| compound | functional | d(Pt)_min at the bottom of the step [angstrom] | Bader partial charge at the base of the step [e] | size of the Hirshfeld local spin moment at the step foot [μB] |
|---|---|---|---|---|
| isolated Ru adatom at a close-packed step edge of Pt(100) | r2SCAN+rVV10 | 2.56 | 0.58 | 2.70 |